Calculations on CoAuC2Se2 (space group Pc) (ε_biax = -0.5% in the (001) plane) with PBE yield a longest center-to-vertex distance in the C coordination polyhedron of 2.218 angstrom and an εzz (z normal to the (001) plane) of 0.216 %.

With PBE, we obtain for Ge3C2 (space group Cm) (ε_biax = +1.5% in the (001) plane) a longest center-to-vertex distance in the C coordination polyhedron of 2.420 angstrom and an εzz (z normal to the (001) plane) of -1.142 %.